r²SCAN ΔSCF on r²SCAN+rVV10 geometries gives a C atom (in C2H6Al; bonded to 3 H and Al; one of 2 alike) of the adsorbed product of the step O-H* + AlMe3 → O-AlMe2* + CH4 on (100) surface of Si0.5Ge0.5 with each dimer capped by OH at silicon and H at germanium, the groups alternating sides along the row (surface coverage 0.82 nm⁻²) (remark: its lab check passed, but had no case like this; one random arrangement of the alloy; the product may have lower forms) a core-level C 1s binding energy (from the vacuum level of the adsorbate-free surface, calibrated to one measured line) of 288.60 eV.

HSE06 ΔSCF on r²SCAN+rVV10 geometries predicts that a C atom (in C4H10In; bonded to 3 H and C; one of 2 alike) of the adsorbed product of the step O-H* + InEt3 → O-InEt2* + C2H6 on hydroxylated wurtzite ZnO(0001), with 5.6 bridging OH per nm² (coverage 0.92 per nm²) (remark: its lab check passed, but had no case like this; the slab has an unscreened polarization field; the slab's own field lowers the top's lines by roughly 0.2 eV against the substrate's; the product may have lower forms) has a core-level C 1s binding energy (from the vacuum level of the adsorbate-free surface, calibrated to one measured line) of 288.23 eV.

HSE06 ΔSCF on r²SCAN+rVV10 geometries gives a C atom (in C2H5; bonded to 3 H and C; one of 2 alike) of reacted GaEt3 (split into C2H5Ga (on N) and 2 × C2H5 (on Si)) on bare β-Si3N4 (0001) surface (surface coverage 0.67 nm⁻²) (remark: its lab check passed, but had no case like this; the surface is metastable, as it has a lower form; other products may be lower) a core-level C 1s binding energy (from the vacuum level of the adsorbate-free surface, calibrated to one measured line) of 290.13 eV.

RPBE ΔSCF on r²SCAN+rVV10 geometries predicts that a C atom (in C3H9Si; bonded to 3 H and Si; one of 3 alike) of the adsorbed product of the step SiHMe3 → SiMe3* + H* on bare (111)-oriented copper surface (surface coverage 1.14 nm⁻²) (remark: its lab check passed, but had no case like this; the product may have lower forms) has a core-level C 1s binding energy (from the Fermi level, calibrated to one measured line) of 283.63 eV.

PBEsol ΔSCF on r²SCAN+rVV10 geometries gives a C atom (in C8H23N4Ta; bonded to 2 H and N) of the adsorbed product of the step O-Ta(NMe2)4* + H → O-Ta(NMe2)3(NMeCH2)* + H2 (earlier: Ta(NMe2)5 binds at O-H and loses NMe2 as HNMe2) on α-cristobalite SiO2(101) surface with 4.9 single silanol groups per nm² (surface coverage 0.61 nm⁻²) (remark: its lab check passed, but had no case like this; the product may have lower forms) a core-level C 1s binding energy (from the vacuum level of the adsorbate-free surface, calibrated to one measured line) of 289.89 eV.

PBEsol ΔSCF on r²SCAN+rVV10 geometries gives a C atom (bonded to 3 H and Si; one of 2 alike) of intact adsorbed SiMe2Cl2 on bare (0001)-oriented ruthenium surface (surface coverage 0.99 nm⁻²) (remark: its lab check passed, but had no case like this; at best metastable, as a reacted form is lower; the hole is probably overscreened in this small cell) a core-level C 1s binding energy (from the Fermi level, calibrated to one measured line) of 284.64 eV.

r²SCAN ΔSCF on r²SCAN+rVV10 geometries gives a C atom (bonded to 2 C and F; one of 2 alike) of intact adsorbed hexafluorobutadiene on bare Ge(100) in the p(2×2) buckled-dimer reconstruction (surface coverage 0.78 nm⁻²) (remark: its lab check passed, but had no case like this; less sure, as electrons probably drifted into a level that the hole pulls down) a core-level C 1s binding energy (from the vacuum level of the adsorbate-free surface, calibrated to one measured line) of 291.60 eV.

r²SCAN ΔSCF on r²SCAN+rVV10 geometries gives a C atom (bonded to 3 H and Al; one of 2 alike) of intact adsorbed AlMe2(OiPr) on F-covered Si(100)-p(2×1) with all dimers doubly occupied (one F per dimer Si) (surface coverage 0.85 nm⁻²) (remark: its lab check passed, but had no case like this; at best metastable, as a reacted form is lower) a core-level C 1s binding energy (from the vacuum level of the adsorbate-free surface, calibrated to one measured line) of 289.67 eV.

r²SCAN ΔSCF on r²SCAN+rVV10 geometries gives a C atom (in a molecule with no bond to the surface; bonded to 2 H and 2 C; one of 2 alike) of intact adsorbed tricarbonyl(1,3-cyclohexadiene)ruthenium on amorphous Al2O3 surface with OH at an areal density of 7.2 nm⁻² (surface coverage 0.90 nm⁻²) (remark: its lab check passed, but had no case like this; one small patch, and a learned potential made the glass; the surface is metastable, as it has a lower form) a core-level C 1s binding energy (from the vacuum level of the adsorbate-free surface, calibrated to one measured line) of 289.96 eV.

PBEsol ΔSCF on r²SCAN+rVV10 geometries predicts that a C atom (bonded to H, 2 C and Ru, and to Pd of the surface) of intact adsorbed Ru(EtCp)2 on bare (111)-oriented palladium surface (surface coverage 0.95 nm⁻²) (remark: its lab check passed, but had no case like this; partly dissociated, with a bond stretched by over 18%) has a core-level C 1s binding energy (from the Fermi level, calibrated to one measured line) of 284.42 eV.

PBEsol ΔSCF on r²SCAN+rVV10 geometries predicts that a C atom (bonded to 3 H and N; one of 2 alike) of intact adsorbed SiH3(NMe2) on bare NiSi(010), in the setting Pnma, whose b is the shortest axis (coverage 0.89 per nm²) (remark: its lab check passed, but had no case like this; the thin slab distorts; the surface is metastable, as it has a lower form) has a core-level C 1s binding energy (from the Fermi level, calibrated to one measured line) of 285.94 eV.

r²SCAN ΔSCF on r²SCAN+rVV10 geometries predicts that a C atom (bonded to 3 H and C; one of 2 alike) of intact adsorbed AlMe2(OiPr) on bare (111)-oriented aluminum surface (surface coverage 0.91 nm⁻²) (remark: its lab check passed, but had no case like this; the hole is probably overscreened in this small cell) has a core-level C 1s binding energy (from the Fermi level, calibrated to one measured line) of 285.33 eV.

r²SCAN ΔSCF on r²SCAN+rVV10 geometries predicts that a C atom (bonded to 3 H and Ga; C-Ga 1.99 Å) of intact adsorbed GaMe3 on a-HfO2 (6.7 F/nm²) (surface coverage 0.84 nm⁻²) (remark: its lab check passed, but had no case like this; one small patch, and a learned potential made the glass; the surface is metastable, as it has a lower form) has a core-level C 1s binding energy (from the vacuum level of the adsorbate-free surface, calibrated to one measured line) of 289.18 eV.

r²SCAN ΔSCF on r²SCAN+rVV10 geometries gives a C atom (bonded to 3 H and N; one of 6 alike) of intact adsorbed SiH(NMe2)3 on uncovered, distorted (100) face of TaN in its cubic phase (surface coverage 0.65 nm⁻²) (remark: its lab check passed, but had no case like this; the thin slab distorts; the surface is metastable, as it has a lower form; the slab is probably too thin, so it may be 0.4 eV off; the hole is probably overscreened in this small cell; a charge-transfer final state, so the main line may lie higher) a core-level C 1s binding energy (from the Fermi level, calibrated to one measured line) of 287.17 eV.

r²SCAN ΔSCF on r²SCAN+rVV10 geometries gives a C atom (bonded to H and 2 C, and to 2 Mo of the surface) of intact adsorbed Mo(C6H6)2 on bare (110)-oriented molybdenum surface (surface coverage 0.89 nm⁻²) (remark: its lab check passed, but had no case like this; partly dissociated, with a bond stretched by over 18%) a core-level C 1s binding energy (from the Fermi level, calibrated to one measured line) of 284.50 eV.

PBEsol ΔSCF on r²SCAN+rVV10 geometries predicts that a C atom (in C9H24HfN3; bonded to 3 H and N; C-N 1.47 Å) of reacted Hf(NEtMe)4 (split into C9H24HfN3 (on Al and N) and C3H8N (on Al)) on clean AlN(10-10) surface (surface coverage 0.59 nm⁻²) (remark: its lab check passed, but had no case like this; other products may be lower) has a core-level C 1s binding energy (from the vacuum level of the adsorbate-free surface, calibrated to one measured line) of 290.22 eV.

r²SCAN ΔSCF on r²SCAN+rVV10 geometries gives a C atom (in CH3S; bonded to 3 H and S) of reacted MeSH (split into CH3S (on Rh) and H (on Rh)) on bare (111)-oriented rhodium surface (surface coverage 1.01 nm⁻²) (remark: its lab check passed, but had no case like this; other products may be lower) a core-level C 1s binding energy (from the Fermi level, calibrated to one measured line) of 284.94 eV.

r²SCAN ΔSCF on r²SCAN+rVV10 geometries predicts that a C atom (bonded to H and 2 C, and to Ir of the surface; C-C 1.45 to 1.50 Å, C-surface Ir 2.18 Å) of intact adsorbed Ir(acac)3 on bare (111)-oriented iridium surface (surface coverage 0.63 nm⁻²) (remark: its lab check passed, but had no case like this) has a core-level C 1s binding energy (from the Fermi level, calibrated to one measured line) of 283.74 eV.

r²SCAN ΔSCF on r²SCAN+rVV10 geometries predicts that a C atom (in C4H12NSi; bonded to 3 H and C; one of 2 alike) of the adsorbed product of the step N-H* + SiH2(NEt2)2 → N-SiH2(NEt2)* + HNEt2 on NH-terminated TiN(111) (1 ML of NH on the sites of the next N layer) (surface coverage 1.08 nm⁻²) (remark: its lab check passed, but had no case like this; an idealized termination; the product may have lower forms; the hole is probably overscreened in this small cell; a charge-transfer final state, so the main line may lie higher) has a core-level C 1s binding energy (from the Fermi level, calibrated to one measured line) of 286.43 eV.

HSE06 ΔSCF on r²SCAN+rVV10 geometries predicts that a C atom (bonded to 3 H and Hf) of intact adsorbed Hf(MeCp)2Me(OMe) on hydroxylated monoclinic ZrO2(-111) surface (4.5 bridging OH/nm²) (surface coverage 0.75 nm⁻²) (remark: its lab check passed, but had no case like this) has a core-level C 1s binding energy (from the vacuum level of the adsorbate-free surface, calibrated to one measured line) of 287.68 eV.

r²SCAN ΔSCF on r²SCAN+rVV10 geometries predicts that a C atom (bonded to H and 2 C) of intact adsorbed acetylacetone (enol) on bare zinc-blende ZnS(110) (surface coverage 0.82 nm⁻²) (remark: its lab check passed, but had no case like this; less sure, as electrons probably drifted into a level that the hole pulls down) has a core-level C 1s binding energy (from the vacuum level of the adsorbate-free surface, calibrated to one measured line) of 290.59 eV.

r²SCAN ΔSCF on r²SCAN+rVV10 geometries gives a C atom (bonded to H and 2 C, and to Ti of the surface) of intact adsorbed pyrrole on bare anatase TiO2(101) (coverage 0.86 per nm²) a core-level C 1s binding energy (from the vacuum level of the adsorbate-free surface, calibrated to one measured line) of 289.53 eV.

PBEsol ΔSCF on r²SCAN+rVV10 geometries predicts that a C atom (in C2H5Ga; bonded to 3 H and C) of the adsorbed product of the step O-H* + O-GaEt2* → (O)2GaEt* + C2H6 (earlier: GaEt3 binds at O-H and loses Et as C2H6) on amorphous InGaZnO4 surface with OH at an areal density of 6.9 nm⁻² (surface coverage 0.86 nm⁻²) (remark: its lab check passed, but had no case like this; one small patch, and a learned potential made the glass; the surface is metastable, as it has a lower form; the product may have lower forms) has a core-level C 1s binding energy (from the vacuum level of the adsorbate-free surface, calibrated to one measured line) of 289.31 eV.

PBEsol ΔSCF on r²SCAN+rVV10 geometries gives a C atom (in C2H5N; bonded to 3 H and N) of the adsorbed product of the step NMe2* → MeN=CH2* + H* (earlier: NMe2 is adsorbed alone) on bare (110)-oriented tungsten surface (surface coverage 0.88 nm⁻²) (remark: its lab check passed, but had no case like this; the product may have lower forms) a core-level C 1s binding energy (from the Fermi level, calibrated to one measured line) of 285.39 eV.

r²SCAN ΔSCF on HSE06 geometries gives an added C atom (bonded to 3 H at 1.09 Å and 1 Si at 1.83 Å; 2.7 Å into the amorphous SiO2 from the interface) at a Si dangling bond (backed by three O) with added CH3 (charge 0; 2.8 Å into the amorphous SiO2 from the interface) in a stack of Si(001)–SiO2 interface (remark: atoms' shifts narrowly missed their lab check; one small model of the interface) a core-level C 1s binding energy (from the valence band maximum of Si, calibrated to one measured line) of 283.75 eV.

HSE06 ΔSCF on r²SCAN+rVV10 geometries gives a C atom (in C8H24N4Ta; bonded to 3 H and N; one of 8 alike) of the adsorbed product of the step O-H* + Ta(NMe2)5 → O-Ta(NMe2)4* + HNMe2 on hydroxylated β-Ga2O3(010), with 5.8 terminal OH and 5.8 bridging OH per nm² (coverage 0.73 per nm²) (remark: its lab check passed, but had no case like this; the product may have lower forms) a core-level C 1s binding energy (from the vacuum level of the adsorbate-free surface, calibrated to one measured line) of 290.23 eV.

HSE06 ΔSCF on r²SCAN+rVV10 geometries predicts that a C atom (in C4F3; bonded to C and F, and to O of the surface; C-C 1.34 Å, C-F 1.36 Å, C-surface O 1.26 Å) of reacted hexafluorobutadiene (split into 3 × F (on La) and C4F3 (on La and O)) on pristine (0001) facet of hexagonal-phase La2O3 (surface coverage 0.83 nm⁻²) (remark: its lab check passed, but had no case like this; other products may be lower; a little less sure, as it converged slowly) has a core-level C 1s binding energy (from the vacuum level of the adsorbate-free surface, calibrated to one measured line) of 294.09 eV.

HSE06 ΔSCF on r²SCAN+rVV10 geometries gives a C atom (in C9H17N2Zr; bonded to 3 H and N; 0.9 Å above the adsorbate-free surface's top heavy atom) of the adsorbed product of the step O-H* + ZrCp(NMe2)3 → O-Zr(C5H5)(NMe2)2* + HNMe2 on hydroxylated bixbyite In2O3(111) surface with 3.4 bridging OH groups per nm² (surface coverage 0.56 nm⁻²) (remark: its lab check passed, but had no case like this; the product may have lower forms) a core-level C 1s binding energy (from the vacuum level of the adsorbate-free surface, calibrated to one measured line) of 290.39 eV.

HSE06 ΔSCF on r²SCAN+rVV10 geometries gives a C atom (bonded to 2 H, N and C; one of 4 alike) of intact adsorbed SiH2(NEt2)2 on bare MgO(100) (coverage 0.57 per nm²) (remark: its lab check passed, but had no case like this) a core-level C 1s binding energy (from the vacuum level of the adsorbate-free surface, calibrated to one measured line) of 289.95 eV.

PBEsol ΔSCF on r²SCAN+rVV10 geometries gives a C atom (in C6H17HfN2O; bonded to 3 H and N; one of 2 alike) of the adsorbed product of the step O-Hf(NEtMe)3* + H2O → O-Hf(NEtMe)2(OH)* + HNEtMe (earlier: Hf(NEtMe)4 binds at O-H and loses NEtMe as HNEtMe) on amorphous Ta2O5 surface with OH at an areal density of 4.7 nm⁻² (surface coverage 0.79 nm⁻²) (remark: its lab check passed, but had no case like this; one small patch, and a learned potential made the glass; the surface is metastable, as it has a lower form; the product may have lower forms) a core-level C 1s binding energy (from the vacuum level of the adsorbate-free surface, calibrated to one measured line) of 290.02 eV.